CrVMoO7 (P-1), chromium-site titanium, 1 out of 4 / GGA-PBEsol (remark: doubtful) / calculated widest gap near the Fermi level 0.569 eV
Mg3ZnSi4N8 (P1), O substituting for N (site 2 of 8), 6.25% O / mBJ / net spin moment of the cell 1 μB / largest spin moment on one atom 0.253 μB
FeB2 (P63/mmc), (10-10) surface, 9.6 Å film / AM05 / work function 4.5 eV
NbVO4 (Cmcm) / r²SCAN / volume 13 Å³/atom
La3Co2Si2N3 (I4/mmm) / PET-OMat-S (machine-learned potential) / elastic constant C44 76.29 GPa / Poisson's ratio (Hill average) 0.267 / longitudinal speed of sound in a polycrystal 5.982 km/s / transverse speed of sound in a polycrystal 3.371 km/s / elastic Debye temperature 443.5 K
InAlAsSb (R3m), Sn substituting for Sb (next to 1 Al and 3 In), 1 in 8 / HSE / calculated gap between filled and empty levels 0.000 eV
Nb2GaC MAX phase / GGA-PBEsol / calculated band gap 0.0 eV
Pd2NiTe4 (C2/m) / PBEsol+DMFT / largest lasting moment of a d shell in the paramagnet 0.100 μB / largest instantaneous moment of a d shell 0.993 μB / mass enhancement of the quasiparticles 1.128
Ni4Zn3Ge (Fmmm) / LDA / density of states within about 0.4 eV of the Fermi level 0.481 states/eV per atom
RbTlCdSe2 (C2/m), (010) surface plane, 8.8 Å thick film / HSE / calculated band gap 2.5 eV
Hf3Zr2Ge3 (P63/mcm), Ta substituting for Zr, 1 in 8 / r²SCAN / density of states within about 0.4 eV of the Fermi level 0.465 states/eV per atom
Sr2Ir3Rh (R-3m) / OFR2 / density of states within about 0.4 eV of the Fermi level 1.013 states/eV per atom